r²SCAN+rVV10 run on La2NiSiI2 (space group P3m1) finished: energy above the convex hull = 0.0 meV atom⁻¹, atomisation energy per atom = 4.80 eV per atom, calculated density = 5.67 g/cm3, energy of formation including the spin-orbit interaction = -1.275 eV per atom